1. pristine tantalum (110) substrate, N atom (in C6H18N3Ti; bonded to 2 C and Ti, and to Ta of the surface; one of 2 alike) of the adsorbed product of the step Ti(NMe2)4 → Ti(NMe2)3* + NMe2*, adsorption density 0.81 nm⁻²: r²SCAN+rVV10 (remark: the product may have lower forms) minimum N–C bond length 1.47 angstrom, maximum N–C bond length 1.48 angstrom, interatomic distance between bonded N and Ti atoms 2.07 angstrom, N–Ta(surf) bond length 2.24 angstrom, height h above the top non-H atom of the adsorbate-free slab 2.5 angstrom
2. a-Ta2O5 with OH coverage of 4.7 nm⁻², N atom (in C6H18N3Zr; bonded to 2 C and Zr; accepting an H bond from O; one of 3 alike) of the adsorbed product of the step O-H* + Zr(NMe2)4 → O-Zr(NMe2)3* + HNMe2, adsorption density 0.79 nm⁻²: r²SCAN+rVV10 (remark: one small patch, and a learned potential made the glass; the surface is metastable, as it has a lower form; the product may have lower forms) minimum N–C bond length 1.44 angstrom, maximum N–C bond length 1.45 angstrom, interatomic distance between bonded N and Zr atoms 2.05 angstrom, d(H···A) of the H-bond accepted from O 2.39 angstrom, height h above the top non-H atom of the adsorbate-free slab 0.6 angstrom